Computed values

orthorhombic BaSrAl4O8 in #44
functional: DFT (r2SCAN)
E_hull: 0.0 meV/atom
atomization energy per atom: 6.26 eV atom⁻¹
density: 3.95 g cm⁻³